First-principles data

Q: What does r2SCAN+rVV10 give for a tetragonal PbTiO3(001) film (space group P4mm) between two short-circuited SrO-terminated SrRuO3(001) electrodes (17 cation planes thick, ending in TiO2, cubic perovskite SrRuO3 strained to fit the film, abrupt single-domain model, with Hf in place of all the outermost cations at its top interface, polarized away from the top interface, at the interface that the polarization points away from) (remark: not checked against measurements)?
A: The areal density of contacts from the film's Hf to the electrode's O is 6.6 per nm², the shortest length of contacts from the film's Hf to the electrode's O is 2.43 Å, the mean length of contacts from the film's Hf to the electrode's O is 2.43 Å, the areal density of contacts from the film's O to the electrode's Sr is 26.6 per nm², the shortest length of contacts from the film's O to the electrode's Sr is 2.59 Å and the mean length of contacts from the film's O to the electrode's Sr is 2.59 Å.